DFT results

## tetragonal La2Pd3Sn4Ge (No. 115)
r2SCAN results
permittivity at 633 nm (ε1): -3.2
permittivity at 633 nm (ε2): 18

## rhombohedral Na2AgSnCl6 (No. 146)
r2SCAN+rVV10 results
permittivity at 633 nm (ε1): 1.1
permittivity at 633 nm (ε2): 1.9

## tetragonal Y3Ru2 (No. 139)
r2SCAN+rVV10 results
permittivity at 633 nm (ε1): -1.9
permittivity at 633 nm (ε2): 16

## monoclinic Ca8Mg2Cu (No. 12)
r2SCAN results
permittivity at 633 nm (ε1): -8.1
permittivity at 633 nm (ε2): 5.3

## cubic Mg11Rh2 (No. 217)
r2SCAN results
permittivity at 633 nm (ε1): -8.9
permittivity at 633 nm (ε2): 22

## cubic Ba4MnPa3O12 (No. 229)
r2SCAN results
permittivity at 633 nm (ε1): 4.7
permittivity at 633 nm (ε2): 0.09

## orthorhombic SrCaZnSi3 (No. 69)
r2SCAN results
permittivity at 633 nm (ε1): 4.8
permittivity at 633 nm (ε2): 5.2

## tetragonal Y5RhAg4 (No. 123)
r2SCAN results
permittivity at 633 nm (ε1): -3.4
permittivity at 633 nm (ε2): 6.4

## orthorhombic YZr2P3 (No. 71)
r2SCAN results
permittivity at 633 nm (ε1): 3.4
permittivity at 633 nm (ε2): 7.0

## orthorhombic ZrAu6In (No. 25)
r2SCAN results
permittivity at 633 nm (ε1): -1.2
permittivity at 633 nm (ε2): 21

## Sc6Ge2PTe3 (C2/m)
r2SCAN results
permittivity at 633 nm (ε1): 5.6
permittivity at 633 nm (ε2): 15

## tetragonal Ba2GaBi5 (No. 107)
r2SCAN+rVV10 results
permittivity at 633 nm (ε1): -2.4
permittivity at 633 nm (ε2): 21

## hexagonal Sc2Sn (No. 194)
r2SCAN results
permittivity at 633 nm (ε1): 7.4
permittivity at 633 nm (ε2): 18

## cubic YMgIr4 (No. 216)
r2SCAN results
permittivity at 633 nm (ε1): -12
permittivity at 633 nm (ε2): 44

## Ca6PtAg (Amm2)
r2SCAN results
permittivity at 633 nm (ε1): -9.2
permittivity at 633 nm (ε2): 6.6

## ScSn (Pnma)
r2SCAN results
permittivity at 633 nm (ε1): 5.5
permittivity at 633 nm (ε2): 17

## orthorhombic LiCu6Al6 (No. 71)
r2SCAN results
permittivity at 633 nm (ε1): -12
permittivity at 633 nm (ε2): 20

## trigonal Mg7IrPt2 (No. 156)
r2SCAN results
permittivity at 633 nm (ε1): -12
permittivity at 633 nm (ε2): 18

## Ti2Ni2PtCuAl2 (P-4m2)
r2SCAN results
permittivity at 633 nm (ε1): 6.8
permittivity at 633 nm (ε2): 13

## tetragonal Sc2MgAl (No. 123)
r2SCAN results
permittivity at 633 nm (ε1): -4.9
permittivity at 633 nm (ε2): 13

## Ca2LaS3 (Immm)
r2SCAN results
permittivity at 633 nm (ε1): 1.6
permittivity at 633 nm (ε2): 1.8

## hexagonal La3Pd3Au2 (No. 189)
r2SCAN results
permittivity at 633 nm (ε1): 1.5
permittivity at 633 nm (ε2): 10

## tetragonal HfCr2Al5 (No. 139)
r2SCAN results
permittivity at 633 nm (ε1): 4.3
permittivity at 633 nm (ε2): 25

## Y2RuIr (Fm-3m)
r2SCAN results
permittivity at 633 nm (ε1): -5.6
permittivity at 633 nm (ε2): 8.5